With r2SCAN meta-GGA, we obtain for Rh_i diffusion in vanadium aluminium carbide in P6_3/mmc a Rh magnetic moment in the lowest-energy configuration of 0 μB, a defect relaxation volume in the ground state of 17.7 Å³, a nearest rhodium-aluminum separation in the lowest-energy state of 2.19 Å and a nearest rhodium-vanadium separation in the lowest-energy state of 2.73 Å.